* monoclinic ZrO2, F substitutional on O (F_O), three-coordinate oxygen site, defect charge +1: DFT (r2SCAN) on-site spring constant k_min of fluorine in the most compliant direction 2.7 eV/Å², intermediate principal on-site spring constant k_mid of fluorine 8.2 eV/Å², F self-force constant along the stiffest principal axis 14.9 eV/Å²